{"formula": "YThPd2", "sg": "Amm2", "xc": "r2SCAN", "mean Bader atomic volume of yttrium [Å^3]": 16.2, "mean Bader atomic volume of thorium [Å^3]": 24.0, "mean Bader atomic volume of palladium [Å^3]": 26.8}
{"formula": "CrIrF6", "sg": "R-3", "xc": "r2SCAN+U", "mean Bader atomic volume of chromium [Å^3]": 7.5, "mean Bader atomic volume of iridium [Å^3]": 13.5, "mean Bader atomic volume of fluorine [Å^3]": 12.3}
{"formula": "WFeRhPt", "sg": "I-4m2", "xc": "r2SCAN", "mean Bader atomic volume of tungsten [Å^3]": 13.7, "mean Bader atomic volume of iron [Å^3]": 10.3, "mean Bader atomic volume of rhodium [Å^3]": 15.0, "mean Bader atomic volume of platinum [Å^3]": 17.4}
{"formula": "MoBr2Cl", "sg": "Pmmn", "xc": "r2SCAN+U+rVV10", "mean Bader atomic volume of molybdenum [Å^3]": 14.6, "mean Bader atomic volume of bromine [Å^3]": 34.5, "mean Bader atomic volume of chlorine [Å^3]": 30.0}
{"formula": "SrCrIrP2", "sg": "I-4m2", "xc": "r2SCAN", "mean Bader atomic volume of strontium [Å^3]": 18.6, "mean Bader atomic volume of chromium [Å^3]": 10.9, "mean Bader atomic volume of iridium [Å^3]": 20.8, "mean Bader atomic volume of phosphorus [Å^3]": 21.3}
{"formula": "Co(O2)F4", "sg": "P-1", "xc": "r2SCAN+U+rVV10", "mean Bader atomic volume of cobalt [Å^3]": 7.1, "mean Bader atomic volume of oxygen [Å^3]": 11.9, "mean Bader atomic volume of fluorine [Å^3]": 13.8}
{"formula": "La3Ir8Sn", "sg": "R3m", "xc": "r2SCAN", "mean Bader atomic volume of lanthanum [Å^3]": 18.5, "mean Bader atomic volume of iridium [Å^3]": 18.9, "mean Bader atomic volume of tin [Å^3]": 18.5}
{"formula": "NaGeBr3", "sg": "R3c", "xc": "r2SCAN+rVV10", "mean Bader atomic volume of sodium [Å^3]": 9.8, "mean Bader atomic volume of germanium [Å^3]": 18.8, "mean Bader atomic volume of bromine [Å^3]": 39.5}
{"formula": "Pt5IrSe12", "sg": "C2/m", "xc": "r2SCAN+rVV10", "mean Bader atomic volume of platinum [Å^3]": 17.8, "mean Bader atomic volume of iridium [Å^3]": 17.3, "mean Bader atomic volume of selenium [Å^3]": 23.1}
{"formula": "VZnAl2", "sg": "I-4m2", "xc": "r2SCAN", "mean Bader atomic volume of vanadium [Å^3]": 13.7, "mean Bader atomic volume of zinc [Å^3]": 17.4, "mean Bader atomic volume of aluminum [Å^3]": 13.1}
{"formula": "NbRhPdCu", "sg": "I-4m2", "xc": "r2SCAN", "mean Bader atomic volume of niobium [Å^3]": 12.7, "mean Bader atomic volume of rhodium [Å^3]": 16.7, "mean Bader atomic volume of palladium [Å^3]": 16.2, "mean Bader atomic volume of copper [Å^3]": 11.9}
{"formula": "ZrTa3Co2", "sg": "Fmm2", "xc": "r2SCAN", "mean Bader atomic volume of zirconium [Å^3]": 13.9, "mean Bader atomic volume of tantalum [Å^3]": 17.2, "mean Bader atomic volume of cobalt [Å^3]": 14.9}
{"formula": "Y5InGa2", "sg": "I4/mcm", "xc": "r2SCAN", "mean Bader atomic volume of yttrium [Å^3]": 20.2, "mean Bader atomic volume of indium [Å^3]": 47.8, "mean Bader atomic volume of gallium [Å^3]": 33.5}
{"formula": "YMnC2", "sg": "P6_3/mmc", "xc": "r2SCAN", "mean Bader atomic volume of yttrium [Å^3]": 13.7, "mean Bader atomic volume of manganese [Å^3]": 11.2, "mean Bader atomic volume of carbon [Å^3]": 12.3}
{"formula": "YCu11Zn", "sg": "C2/m", "xc": "r2SCAN", "mean Bader atomic volume of yttrium [Å^3]": 14.7, "mean Bader atomic volume of copper [Å^3]": 13.0, "mean Bader atomic volume of zinc [Å^3]": 12.3}
{"formula": "C11H11N9O3", "sg": "P-1", "xc": "r2SCAN+rVV10", "mean Bader atomic volume of carbon [Å^3]": 7.4, "mean Bader atomic volume of hydrogen [Å^3]": 4.6, "mean Bader atomic volume of oxygen [Å^3]": 17.4, "mean Bader atomic volume of nitrogen [Å^3]": 13.7}
{"formula": "CdZnS2", "sg": "Pmc2_1", "xc": "r2SCAN", "mean Bader atomic volume of cadmium [Å^3]": 20.1, "mean Bader atomic volume of zinc [Å^3]": 13.4, "mean Bader atomic volume of sulfur [Å^3]": 27.9}
{"formula": "MnCo3Sb12", "sg": "R-3", "xc": "r2SCAN", "mean Bader atomic volume of manganese [Å^3]": 13.3, "mean Bader atomic volume of cobalt [Å^3]": 13.8, "mean Bader atomic volume of antimony [Å^3]": 27.2}
{"formula": "Ca2Rh5InSi2", "sg": "P4/mbm", "xc": "r2SCAN", "mean Bader atomic volume of calcium [Å^3]": 12.2, "mean Bader atomic volume of rhodium [Å^3]": 20.4, "mean Bader atomic volume of indium [Å^3]": 17.8, "mean Bader atomic volume of silicon [Å^3]": 10.5}
{"formula": "CeB4O6(OH)2Cl", "sg": "Cc", "xc": "r2SCAN+U", "mean Bader atomic volume of cerium [Å^3]": 17.5, "mean Bader atomic volume of hydrogen [Å^3]": 2.1, "mean Bader atomic volume of boron [Å^3]": 1.4, "mean Bader atomic volume of oxygen [Å^3]": 14.3, "mean Bader atomic volume of chlorine [Å^3]": 27.3}
{"formula": "Rb3Cl2F", "sg": "Immm", "xc": "r2SCAN+rVV10", "mean Bader atomic volume of rubidium [Å^3]": 28.1, "mean Bader atomic volume of chlorine [Å^3]": 37.5, "mean Bader atomic volume of fluorine [Å^3]": 21.5}
{"formula": "Ca6Zn5Sn", "sg": "Immm", "xc": "r2SCAN", "mean Bader atomic volume of calcium [Å^3]": 15.4, "mean Bader atomic volume of zinc [Å^3]": 33.1, "mean Bader atomic volume of tin [Å^3]": 43.4}
{"formula": "CaYMgZn", "sg": "F-43m", "xc": "r2SCAN", "mean Bader atomic volume of calcium [Å^3]": 15.5, "mean Bader atomic volume of yttrium [Å^3]": 22.8, "mean Bader atomic volume of magnesium [Å^3]": 28.6, "mean Bader atomic volume of zinc [Å^3]": 36.8}
{"formula": "La2Al2Ge", "sg": "Cmcm", "xc": "r2SCAN", "mean Bader atomic volume of lanthanum [Å^3]": 25.6, "mean Bader atomic volume of aluminum [Å^3]": 22.2, "mean Bader atomic volume of germanium [Å^3]": 33.9}